compound & space group & theory & result \\
\hline
monoclinic PuScK2S4 & No. 10 & r2SCAN+rVV10 & dNN(Sc–S) 2.62 Å; dNN(Pu–S) 2.78 Å; dNN(K–S) 3.10 Å \\
monoclinic InY3O & No. 15 & r2SCAN & stiffness matrix element C46 13.2 GPa \\